First-principles data

Li2SiSeS2 (Cc) | SevenNet-l3i5 (machine-learned potential) | cell volume per atom: 21.4 Å³ per atom
Ti4AgAl3 (I4/mmm) | r²SCAN | cell volume per atom: 16.2 Å³ per atom